Calculated properties

crystal & system & theory & remark & result \\
\hline
EtCOOH adsorbed on amorphous SiO2 with 4.1 OH per nm² & coverage 0.69 per nm², intact & rev-vdW-DF2//r2SCAN+rVV10 & the same calculation in r2SCAN+rVV10 missed its lab check; one small patch, and a learned potential made the glass; the surface is metastable, as it has a lower form & binding energy to the surface (negative if bound) -1.11 eV \\
atomic O adsorbed on hydroxylated α-Al2O3(0001), with 5.1 terminal OH and 5.1 bridging OH per nm² & coverage 0.73 per nm² & HSE06-D3//r2SCAN+rVV10 & not checked against measurements; a bond of the surface opens & binding energy to the surface (negative if bound) -1.63 eV; ΔE_ads relative to ½ O2(g) 1.08 eV \\
atomic F adsorbed on GaAs(100)-(2×2), ending in As-S pairs & coverage 0.78 per nm² & ωB97M-V//r2SCAN+rVV10 & not checked against measurements; a bond of the surface opens & binding energy to the surface (negative if bound) -3.20 eV; ΔE_ads relative to ½ F2(g) -2.38 eV \\
SiCl3I adsorbed on the Si-terminated (112) surface of tetragonal MoSi2 & - & rev-vdW-DF2 & this method missed its lab check & ΔE_ads (negative for stable adsorption) -0.52 eV; formation energy w.r.t. HCl(g) + SiH4(g) + HI(g) + H2(g) -3.52 eV \\
SiMe3(NMe2) adsorbed on hydroxylated monoclinic HfO2(-111), with 2.3 terminal OH and 2.3 bridging OH per nm² & coverage 0.76 per nm², intact & rev-vdW-DF2//r2SCAN+rVV10 & not checked against measurements & binding energy to the surface (negative if bound) -0.98 eV \\
C2H4 adsorbed on amorphous Si3N4 with 4.3 NH2 and 4.3 NH per nm² & coverage 0.86 per nm², intact & r2SCAN+rVV10 & not checked against measurements; one small patch, and a learned potential made the glass; the surface is metastable, as it has a lower form; at best metastable, as a reacted form is lower in r2SCAN+rVV10 & binding energy to the surface (negative if bound) -0.34 eV \\
CHICO adsorbed on Ru(0001) & - & r2SCAN+rVV10//rev-vdW-DF2 & the same calculation in rev-vdW-DF2 missed its lab check; some starts fell apart, so it may be short-lived & ΔE_ads (negative for stable adsorption) -3.69 eV; formation energy w.r.t. H2O(g) + CH4(g) + HI(g) + H2(g) 1.44 eV \\
N2 on 2×1-reconstructed Si0.5Ge0.5(100) with both atoms of each dimer capped by one Cl & coverage 0.82 per nm², intact & rev-vdW-DF2//r2SCAN+rVV10 & not checked against measurements; one random arrangement of the alloy & binding energy to the surface (negative if bound) -0.09 eV \\
W(NtBu)2(NMe2)2 adsorbed on a free sheet of graphene & coverage 0.77 per nm², intact & rev-vdW-DF2//r2SCAN+rVV10 & not checked against measurements & binding energy to the surface (negative if bound) -0.78 eV \\
MoCl5 adsorbed on Mo(321) already carrying 10.8 H adatoms per square nanometre & 1.11 nm² cell & RPBE//rev-vdW-DF2 & the same calculation in rev-vdW-DF2 missed its lab check on clean surfaces; the layer rearranges into a higher form than its reference, and a lower one may exist; it may split as it lands & ΔE_ads (negative for stable adsorption) -2.62 eV \\
HF adsorbed on the Co(0001) surface & - & RPBE//rev-vdW-DF2 & the same calculation in rev-vdW-DF2 missed its lab check & ΔE_ads (negative for stable adsorption) -0.05 eV \\
NH3 adsorption on Si(100)-2×1 with a single H on each atom of every dimer & coverage 0.85 per nm², intact & r2SCAN+rVV10 & not checked against measurements & binding energy to the surface (negative if bound) -0.26 eV \\
trifluoroacetylacetone (enol) adsorbed on bare cubic TaN(100), distorted & coverage 0.65 per nm², intact & rev-vdW-DF2 & the same calculation in r2SCAN+rVV10 missed its lab check; the thin slab distorts; the surface is metastable, as it has a lower form & binding energy to the surface (negative if bound) -3.50 eV \\
RuCp2 adsorbed on fluorinated rutile SnO2(110), with 4.7 terminal F and 4.7 bridging F per nm² & coverage 0.78 per nm², intact & rev-vdW-DF2//r2SCAN+rVV10 & not checked against measurements; the gap nearly closes, so it's sensitive to the cell and method; depends on the slab's thickness & binding energy to the surface (negative if bound) -1.49 eV \\
AlCl3 on the fully C–H terminated 4H-SiC(000-1) surface & coverage 1.02 per nm², intact & r2SCAN+rVV10 & not checked against measurements; counts from the monomer, though the vapour can be largely dimers & binding energy to the surface (negative if bound) -0.47 eV \\
H2O on clean anatase TiO2(101) & coverage 0.86 per nm², intact & ωB97M-V//r2SCAN+rVV10 & - & binding energy to the surface (negative if bound) -0.99 eV \\